{"formula": "Ga3AlTe4 (10-13)", "sg": "P3m1, trigonal", "xc": "r²SCAN+rVV10", "remark": "may be polar", "surface energy [J/m2]": 0.60}
{"formula": "Ba3Ti14N21 (3-1-22)", "sg": "P3, trigonal", "xc": "r2SCAN", "surface energy [J/m2]": 0.92}
{"formula": "LuAg4Sc3S8 (11-20)", "sg": "P3m1, trigonal", "xc": "r2SCAN", "surface energy [J/m2]": 0.95}
{"formula": "Li3Hf2ZrIr3Si3 (10-11)", "sg": "P3m1, trigonal", "xc": "r2SCAN", "remark": "may be polar", "surface energy [J/m2]": 1.71}